crystal & symmetry & system & method & remark & ΔE$_{f}$ [eV] \\
\hline
GeSi$_{2}$N$_{4}$ & Cc & neutral N monovacancy ($\mathrm{V_{N}}$) (site 3 of 4), supercell size: 28 atoms, reference: pure elements & DFT-PBE & - & 3.9 \\
Cd2Hg3Se2Te3 & Cm & neutral Hg vacancy (site 3 of 3), 30-atom cell, from the pure elements & SevenNet-l3i5 (machine-learned potential) & - & 0.9 \\
Sc$_{4}$SnO$_{8}$ & C2/m & neutral O monovacancy ($\mathrm{V_{O}}$) (next to 2 Sc and 1 Sn), supercell size: 26 atoms, reference: pure elements & MACE-MPA-0+D3(BJ) (machine-learned potential) & - & 5.0 \\
GaP & - & neutral antisite P on the Ga sublattice ($\mathrm{P_{Ga}}$), 32-atom simulation cell, Ga-rich chemical potentials & DFT (LDA) & - & 3.6 \\
C38-type MnAlGe & - & neutral antisite Al on the Mn sublattice ($\mathrm{Al_{Mn}}$), supercell size: 24 atoms, reference: pure elements & DFT-r2SCAN & doubtful: it includes the strain energy of another functional's geometry & 1.2 \\
ordered Si$_{0.5}$Ge$_{0.5}$ & Imm2 & neutral antisite Ge on the Si sublattice ($\mathrm{Ge_{Si}}$), 32-atom simulation cell, Ge-rich chemical potentials & PET-OMat-S (machine-learned potential) & - & 0.2 \\
Al$_{3}$As$_{2}$Sb & P3m1 & neutral Al monovacancy ($\mathrm{V_{Al}}$) (next to 4 As), supercell size: 24 atoms, reference: pure elements & DFT-PBEsol & doubtful & 3.3 \\
soda niter (NaNO$_{3}$) & - & neutral N interstitial ($\mathrm{N_{i}}$), supercell size: 30 atoms, reference: pure elements & r2SCAN+D3(BJ)-ATM & doubtful: it includes the strain energy of another functional's geometry & 2.4 \\
ordered In$_{0.8}$Ga$_{0.2}$P$_{0.6}$As$_{0.4}$ & Cm & neutral antisite P on the As sublattice ($\mathrm{P_{As}}$) (site 2 of 2), supercell size: 30 atoms, reference: pure elements & DFT-PBE & - & 0.0 \\
ordered InGa$_{0.5}$Al$_{0.5}$O$_{3}$ & R3 & neutral Li interstitial ($\mathrm{Li_{i}}$), supercell size: 40 atoms, reference: pure elements & DFT-PBE & - & 0.5 \\
TiMoS$_{3}$Se & P3m1 & neutral antisite S on the Mo sublattice ($\mathrm{S_{Mo}}$), supercell size: 24 atoms, reference: pure elements & DFT (LDA) & doubtful: it includes the strain energy of another functional's geometry & 5.3 \\
B1 NaI & - & neutral I monovacancy ($\mathrm{V_{I}}$), 32-atom simulation cell, Na-rich chemical potentials & PBE+D3(BJ) & - & 1.0 \\
hP12-WB2 & P63/mmc & neutral W vacancy, 48-atom cell, B-rich & DFT-PBEsol & doubtful & 1.3 \\
Zr$_{3}$CN & R3c & neutral antisite C on the N sublattice ($\mathrm{C_{N}}$), supercell size: 30 atoms, reference: pure elements & DFT-r2SCAN & - & 2.1 \\
Pb$_{6}$SiO$_{8}$ & P6$_{3}$mc & neutral Li interstitial ($\mathrm{Li_{i}}$), supercell size: 30 atoms, reference: pure elements & DFT-r2SCAN & doubtful: it includes the strain energy of another functional's geometry & -1.0 \\
Ga$_{3}$AsBi$_{2}$ & Cm & neutral antisite Bi on the Ga sublattice ($\mathrm{Bi_{Ga}}$) (next to 2 As and 2 Bi), supercell size: 30 atoms, reference: pure elements & DFT-PBE & doubtful: it includes the strain energy of another functional's geometry & 1.4 \\
ThB$_{6}$ & Pm$\bar{3}$m & neutral B monovacancy ($\mathrm{V_{B}}$), 28-atom simulation cell, B-rich chemical potentials & AM05 & doubtful: it includes the strain energy of another functional's geometry & 2.0 \\
Ti$_{8}$C$_{5}$ & R$\bar{3}$m & neutral C monovacancy ($\mathrm{V_{C}}$) (site 2 of 3), 26-atom simulation cell, Ti-rich chemical potentials & DFT-PBEsol & - & -0.3 \\
ordered WS$_{1.25}$Se$_{0.75}$ & P3m1 & neutral antisite Se on the W sublattice ($\mathrm{Se_{W}}$) (site 3 of 4), supercell size: 36 atoms, reference: pure elements & optB88-vdW & doubtful: it includes the strain energy of another functional's geometry & 5.4 \\
ordered Cd$_{0.5}$Hg$_{0.5}$S$_{0.5}$Te$_{0.5}$ & P3m1 & neutral antisite Cd on the Te sublattice ($\mathrm{Cd_{Te}}$), biaxial ε$_{∥}$ = +0.8%, (0001) plane in the ordered lattice's basis, cell size 36 atoms, μ$_{i}$ at pure-element values & DFT-PBEsol & - & 2.0 \\
LaYP$_{2}$O$_{8}$ & I$\bar{4}$m2 & neutral P monovacancy ($\mathrm{V_{P}}$) (site 1 of 2), supercell size: 36 atoms, reference: pure elements & MACE-MPA-0 (machine-learned potential) & - & 12.0 \\
Ca$_{3}$Ag$_{3}$AsP$_{2}$ & P3 & neutral P monovacancy ($\mathrm{V_{P}}$) (next to 6 Ag and 3 Ca), supercell size: 27 atoms, reference: pure elements & DFT-r2SCAN & - & 2.4 \\
ordered PbZr$_{0.5}$Ti$_{0.5}$O$_{3}$ & P4mm & neutral O monovacancy ($\mathrm{V_{O}}$) (next to 1 Ti), supercell size: 30 atoms, reference: pure elements & MACE-MPA-0 (machine-learned potential) & - & 4.9 \\
ordered Sn$_{0.125}$Ge$_{0.125}$Si$_{0.75}$ & R3m & neutral Ge monovacancy ($\mathrm{V_{Ge}}$), supercell size: 32 atoms, reference: pure elements & AM05 & doubtful: it includes the strain energy of another functional's geometry & 2.4 \\